Computed values

rigid-ion Morse (force field) run on MnZnTi2O6 in R3 finished: wavenumber of the lowest-lying optical phonon at the Brillouin zone centre (negative if imaginary) = 142.8 1/cm